Crystal, Symmetry, System, Theory, Remark, Result
alpha-quartz SiO2, P3221, "C on O's site next to P on Si's site, charge 0, spin 1/2, about C1 symmetry, nucleus: O with 1 P at 1.58 Å and 1 Si at 1.65 Å, 2.64 Å from the atom with the most spin", r²SCAN on HSE06 geometries, -, quadrupole coupling eQVzz/h of ¹⁷O -6.75 MHz; net spin on the atom (in its Voronoi cell) 0.031 electrons
formation of SiF2(OSiH3)(OP(O)(OH)2) and SiH3(OH) from SiF2(OSiH3)2 and H3PO4 in water, -, "in pure water, 1 M undissociated molecules, continuum solvation only", LC-ωPBE-D3(BJ)/SMD//B3LYP-D4, checked against only a few measurements, Gibbs energy of reaction at 25 °C 22.6 kJ/mol
gaseous CoCl2(NHMe2)⁺, -, cation of: dichloro(dimethylamine)cobalt, ωB97M-V//ωB97X-D3(BJ), -, ground-state spin multiplicity 5
HfZrO4, "Pc, #7", "Al–F defect pair (Al_Zr–F_O), polar orthorhombic phase, Hf and Zr in alternate (001) planes, charge 0, on the O site with 2 Zr at 2.04 to 2.16 Å and 1 Hf at 2.13 Å, atom: Al with 5 O at 1.90 to 1.98 Å and 1 F at 1.98 Å, part of the defect", r²SCAN, -, Bader charge of Al (ground state) 2.53 e
monoanion [Ta(C6H5O7)(OH)3]⁻ in water solution, -, "distorted octahedral, singlet, ligand bound by 1 alcohol O and 2 carboxyl O, protonated at carboxyl O; ligand, in any protonation state: citrate", B3LYP-D4/C-PCM with no outer waters, -, bond length from Ta to the ligand's alcohol O 1.973 Å; shortest bond length from Ta to the ligand's carboxyl O 2.122 Å; longest bond length from Ta to the ligand's carboxyl O 2.179 Å; shortest bond length from Ta to hydroxide 1.927 Å; longest bond length from Ta to hydroxide 1.932 Å
gaseous AsF2Br⁺, -, "doublet, cation of: bromodifluoroarsine", ωB97X-D3(BJ), -, As-F distance (center to ligand) 1.670 Å; As-Br distance 2.234 Å; Br-As-F angle 109 degrees; F-As-F angle 102 degrees
doubly H-occupied O vacancy in amorphous indium gallium zinc oxide (In:Ga:Zn = 4:1:1), -, averaged over sites, HSE, a learned potential made the glass; not checked against measurements; in r2SCAN it would probably ionise first at some sites, "lowest single-hop barrier (charge 0, H moves among the metals) 0.90 eV"
reactant complex of the gas-phase reaction Al(CH3CH(CH3)O)(CH3)2 + Si(OH)(CH3)(OSiH3)2 → Al(OSi(CH3)(OSiH3)2)(CH3CH(CH3)O)(CH3) + CH4, -, singlet; second reactant: a molecular model of a silanol beside a methyl; surface modeled: a low-k organosilicate, ωB97X-D3(BJ), -, entropy at 298 K and 1 bar relative to the separated reactants -251.6 J/(mol K); total Hirshfeld charge on the first reactant's atoms -0.19 e
Nb, -, "C at an interstitial site, at the lowest point of the migration energy curve", GGA-PBEsol, this method missed its lab check, relaxation volume 9.0 Å³
CoSi2, "Fm-3m, #225", "Ni diffusion by exchange with a vacancy, Co-site substitutional–vacancy pair, vacancy also on the Co site", PBEsol on r²SCAN geometries, not checked against measurements; an upper bound; activation energies built on it missed their lab check, migration barrier (in all three dimensions) 2.63 eV; top of the highest hop in which the guest moves (above the lowest guest-vacancy pair) 2.41 eV
gas-phase abstraction Ru(Me-amd)2(CO)2 + H → Ru(CH3NC(CH3)NCH2)(Me-amd)(CO)2 + H2, -, "Me-amd: N,N'-dimethylacetamidinate", ωB97X-D3(BJ), -, "activation entropy at 298 K and 1 bar (from separated reactants, doublet path) -108.3 J/(mol K); zero-point contribution to the activation enthalpy (from separated reactants, doublet path) -3.8 kJ/mol"
hydroxylated h-La2O3(0001) with 10.0 OH nm⁻², -, "C atom (in C6H16HfN2; bonded to 3 H and C; one of 2 alike) of the adsorbed product of the step O-H* + O-Hf(NEtMe)3* → (O)2Hf(NEtMe)2* + HNEtMe (earlier: Hf(NEtMe)4 binds at O-H and loses NEtMe as HNEtMe), adsorbed at a surface density of 0.83 × 10¹⁴ per cm²", HSE06 ΔSCF on r²SCAN+rVV10 geometries, "its lab check passed, but had no case like this; one of several forms of this termination; the surface is metastable, as it has a lower form; the product may have lower forms; a little less sure, as it converged slowly", "core-level C 1s binding energy (from the vacuum level of the adsorbate-free surface, calibrated to one measured line) 288.63 eV"
gas-phase dissociative electron attachment e⁻ + TiMeF → TiMe⁻ + F, -, -, r²SCAN-D4//ωB97X-D3(BJ), not checked against measurements, thermochemical threshold energy at 0 K 5.86 eV
"loss of one H atom from adsorbed SiH3N(CH3)2 to the Mo(110) surface, leaving SiH2N(CH3)2* and H*", -, -, rev-vdW-DF2, it probably has a faster way to split, Si-H distance in the transition state (breaking bond) 1.95 Å; magnitude of the transition state's imaginary frequency (rigid slab) 423 cm-1; net Bader charge on the adsorbate in the transition state -0.65 e; zero-point correction to the forward barrier -0.05 eV
Si-C bond-breaking step in wet etching of low-k OSG (modeled by the Si(OH)2F-CH3 cluster) by aqueous F⁻, -, "3 additional explicit water molecules, 1 M etchant, associative mechanism", PBE0-D3(BJ)/SMD//B3LYP-D4, this method missed its lab check, "Gibbs energy barrier at 25 °C (largest rise from the reactants or any minimum reached first) 169.2 kJ/mol; log10 of the Eyring rate per bond in s⁻¹ (25 °C, 1 mol/L of etchant) -16.8"
Co, "P6_3/mmc, #194", "N atoms dispersed at random in the lattice interstices, 3.1 defects per 100 lattice sites, initialized ferromagnetically, no phonons, orientationally averaged", r²SCAN + Kubo-Greenwood on PBEsol geometries, not checked against measurements; this functional tends to overestimate metals' moments, residual resistivity of one spin channel alone (spin parallel to the starting moments) 78 μΩ cm; residual resistivity of one spin channel alone (spin antiparallel to the starting moments) 50 μΩ cm